Computed values

Crystal & Space group & Case & Functional & Remark & Result \\
\hline
W atom inserted into amorphous Si$_{3}$N$_{4}$ & - & net charge +2, mean of per-cell minimum-energy sites & r²SCAN & this method missed its lab check; a learned potential made the glass; the guest binds to a flaw of the glass in some cells & separation of the tungsten atom from its closest neighbor 1.97 Å \\
clean anatase TiO$_{2}$ (101) surface & - & reaction N2H4 → NHNH2* + H* (dissociative adsorption), slab area 1.16 nm² per cell & HSE06-D3(BJ)//r²SCAN+rVV10 & - & calculated thin-slab band gap including surface states before the reaction 4.04 eV; vacuum-referenced highest occupied level of the unreacted slab -8.58 eV; lowest unoccupied eigenvalue of the slab prior to the step (E$_{vac}$ = 0) -4.55 eV; calculated thin-slab band gap including surface states at the transition state 3.26 eV; calculated thin-slab band gap including surface states with the products adsorbed 3.01 eV \\
Si$_{0.5}$Ge$_{0.5}$(100)-(2×1) surface, each dimer atom capped by one H & - & etch step F2(g) → 2 F (together on its neighbour Si), with the surface's Ge-Si and Si-H parted, and Ge-H formed (the first reaction of F2 near the Ge-Si dimer bond of (*Si)2(*SiH)GeH), 1.22 nm² cell, Ge site starting with one 1.54 Å bond to H and 2.40, 2.41 and 2.44 Å bonds to Si & r²SCAN+rVV10 & not checked against measurements; one random arrangement of the alloy; other bonds change too & energy of reaction, separated reactants to product -7.53 eV \\
zircon-type hafnium orthosilicate & - & Ti–vacancy complex (Ti$_{\mathrm{Hf}}$–V$_{\mathrm{Si}}$), charge -1, spin 1/2, about C2v symmetry, nucleus: Ti with 6 O at 1.75 to 2.37 Å, part of the defect, 3.43 Å from the atom with the most spin & HSE06 & transition-metal guests' couplings missed their lab check & A$_{iso}$(⁴⁷Ti) 0.02 MHz; A$_{dip}$(⁴⁷Ti) (A∥ = A$_{iso}$ + 2A_dip) -0.08 MHz \\
ditantalum silicide (Ta$_{2}$Si) & I4/mcm & free-standing 1.6 nm thick (110) film, slab of 15 atomic planes cleaved to leave Ta 0.75 Å above the underlying Si plane on each face, conduction along [001] at 300 K & PBEsol on rescaled r²SCAN geometries & not checked against measurements & ballistic conductance per width G/W at -0.2 eV relative to the Fermi level 11.0 G₀/nm; ballistic conductance per width G/W at -0.1 eV relative to the Fermi level 12.5 G₀/nm; ballistic conductance per width G/W at +0.1 eV relative to the Fermi level 11.6 G₀/nm; ballistic conductance per width G/W at +0.2 eV relative to the Fermi level 9.30 G₀/nm \\
hydrogen-terminated germanium (110) with one Ge-H bond per top-layer atom & - & etch step Br2(g) → Br (on a further Ge and a further Ge) + Br (on a further H), with the surface's Ge-Ge and Ge-H parted, which frees HBr (the first reaction of Br2 near the Ge-Ge back bond of (*Ge)(*GeH)2GeH), supercell cross-section 1.36 nm² & RPBE//r²SCAN+rVV10 & not checked against measurements & adsorption energy E$_{ads}$ before reaction (negative = exothermic) -0.06 eV; relative energy of the product (separated reactants = 0) 0.08 eV \\
InN (P63mc) with Ge on 1.39% of the In sites (4.5×10²⁰ cm⁻³) & - & periodic array of neutral dopants, at the undoped r2SCAN lattice, no spin-orbit coupling & TASK on r²SCAN geometries & not checked against measurements & change in VBM energy due to doping, with the host atom cores as reference -0.024 eV; band-unfolding weight of the VBM state 98 %; Ge character of the VBM 0.1 %; shift of the conduction band minimum on doping, referenced to the host atomic cores -0.051 eV; retained spectral weight at the conduction band minimum (CBM) 99 %; proportion of the CBM wavefunction residing on Ge 0.7 % \\
INT2 of the aqueous H$_{2}$O$_{2}$ oxidation of the Ga-P bond in the Ga(OH)$_{2}$(H$_{2}$O)-PH$_{2}$ cluster model of GaP & - & 1 further explicit water, etchant at 1 mol/L, multistep oxidation; at this point: with the bond whole and a new group other than water on the metal & ωB97M-V/SMD//B3LYP-D4 & - & WBI(Ga–P_leaving) 0.45; partial charge on the central Ga from IAO population analysis 1.21 e; leaving-phosphorus IAO charge 0.23 e \\
trinickel silicide (Ni$_{3}$Si) & Pm-3m & He trapped at a vacancy of Ni & r²SCAN & not checked against measurements & log10 of the vacancy concentration per host atom required to trap 50% of the He at 100 °C -39.8; log10 of the vacancy concentration per host atom required to trap 50% of the He at 400 °C -22.0; log10 of the vacancy concentration per host atom required to trap 50% of the He at 800 °C -13.7 \\
arsenic on the gallium site near the HfO$_{2}$/GaAs(110) interface & - & 1.1 Å deep in GaAs, measured from interface 2 (lower (110) face of GaAs against HfO$_{2}$), 3 As + 1 O neighbours & TASK & one site in one model; a metastable level in HSE06; includes a wider rearrangement of the stack; the defect moves or rebonds away from this site; not converged with the cell's size; the same calculation in HSE06 missed its lab check & (-1/-2) charge transition level above the VBM of GaAs 0.43 eV; (-2/-3) charge transition level above the VBM of GaAs 1.40 eV; (-3/-4) charge transition level above the VBM of GaAs 1.33 eV \\
4-atom Ni cluster on β-Si$_{3}$N$_{4}$(10-10) with 4.5 NH$_{2}$ and 4.5 NH per nm² & - & not reacted with the substrate & rev-vdW-DF2 & the same calculation in r2SCAN+rVV10 missed its lab check; an atom lies within the surface; a lower flat form between the capping groups may have been missed & energy of the heaped or upright form relative to the flat-lying form -0.41 eV \\
reaction Al(CH3CH(CH2)CH3)3* + Ni(tmeda)Cl2* → Al(CH3CH(CH2)CH3)3Cl* + Ni(tmeda)Cl* on Al-terminated Ni2Al3(10-11) & - & tmeda: tetramethylethylenediamine & rev-vdW-DF2 & this method missed its lab check; the barrier may be far too high, as the path may not begin at the reactant's lowest pose; only an estimate, as no saddle converged & activation energy relative to the separately adsorbed reactants 0.47 eV \\